| Compound | Symmetry | Case | Functional | Remark | Result | observed |
|---|---|---|---|---|---|---|
| MnCo2In | Fm-3m, no. 225 | lattice parameters set to MnCo2Al values | DFT-HSE06 | doubtful | Hill-averaged shear modulus GH 83.17 GPa; E_VRH 211.4 GPa; C11 210.7 GPa; C12 125.0 GPa; C44 129.4 GPa; Poisson's ratio from the Hill-averaged bulk and shear moduli 0.271 | - |
| Ru2Co2Cu | I4mm, no. 107 | - | DFT-r2SCAN | doubtful | E_f 0.25 eV per atom | - |
| Ti2Ni4InGa | P4/mmm, no. 123 | - | HSEsol | doubtful: it relaxed to a cell whose proportions differ from the given one's by over 8% | calculated bandgap energy 0.00 eV | - |
| Na2LaScTe4 | P2/m | - | DFT-PBEsol | - | directionally averaged hole effective mass (harmonic mean) 0.363 m_e; Hill-averaged shear modulus GH 17.92 GPa; E_VRH 45.22 GPa; Poisson's ratio from the Hill-averaged bulk and shear moduli 0.261; aggregate compressional wave velocity VP 3.343 km s⁻¹ | - |
| M-niobium pentoxide | - | +2% axial strain along [110] at fixed cross-section | DFT-HSE06 | - | me* 0.58 m_e | Nb2O5 (α): electron mass = 4 m_e (oxygen-deficient, n-type, Seebeck effect) |
| TaFeGa5 | P4/mmm, no. 123 | -1.5% (001) biaxial strain | PET-OMat-S (machine-learned potential) | - | strain energy 4.203 meV atom⁻¹; mean in-plane normal stress in the tension-positive convention -2.906 GPa | - |
| SrCuSn | P63/mmc, no. 194 | - | DFT-PBEsol | - | C33 43.69 GPa; C44 25.31 GPa; Poisson's ratio from the Hill-averaged bulk and shear moduli 0.318; aggregate compressional wave velocity VP 3.591 km s⁻¹; isotropic aggregate VS 1.855 km s⁻¹; Debye temperature ΘD from the average sound velocity 207.9 K | - |
| In3Ga3NP4As | P1, no. 1 | -1.5% (010) biaxial strain | DFT-HSE06 | - | calculated bandgap energy 1.09 eV | - |
| Zr4CN3 | Cmmm, no. 65 | - | MS0 | - | density of states N(E) averaged over approximately EF ± 0.2 eV 0.284 states/eV per atom | - |
| FePd2Cu | I4/mmm | spins up-down-up-down | WC | - | net spin moment 0.00 μ_B/atom | - |
| Mn2IrNi3Ga2 | P-4m2 | - | DFT-r2SCAN | - | E_f -0.43 eV per atom | - |
| NpSO5 | - | ultrathin sheet, strained +1.2% along both in-plane axes | DFT-HSE06 | - | electron affinity χ 5.37 eV | - |